Simulation summary

According to r²SCAN, hcp copper (ε_biax = +3% in the (0001) plane) has a lowest optical phonon at the zone centre (negative if imaginary) of 129.8 cm⁻¹.
At the r²SCAN+D3(BJ) level, C13H16Ru (space group P-1, no. 2) shows a lowest optical phonon at the zone centre (negative if imaginary) of 32.92 cm⁻¹.
At the PET-OMat-S (machine-learned potential) level, Pd5Ag2S (space group I4mm, no. 107) shows a lowest optical phonon at the zone centre (negative if imaginary) of 53.64 cm⁻¹.
At the PET-OMat-S (machine-learned potential) level, Ti3Ag2Al (space group P4/mmm, no. 123) shows a lowest optical phonon at the zone centre (negative if imaginary) of 74.76 cm⁻¹.
According to MACE-MPA-0 (machine-learned potential), Nb3Mo2WC2N4 (space group Cm, no. 8) has a lowest optical phonon at the zone centre (negative if imaginary) of 96.61 cm⁻¹.
According to PET-MAD-S 1.6 (machine-learned potential), Ir4Mg3Si (space group I4/mmm) has a lowest optical phonon at the zone centre (negative if imaginary) of 97.51 cm⁻¹.
At the r²SCAN level, Al4NP2As (space group Pm, no. 6) shows a lowest optical phonon at the zone centre (negative if imaginary) of 94.22 cm⁻¹.
According to GFN1-xTB (tight binding), In7P5As2 (space group I-4m2, no. 119) has a lowest optical phonon at the zone centre (negative if imaginary) of 28.42 cm⁻¹.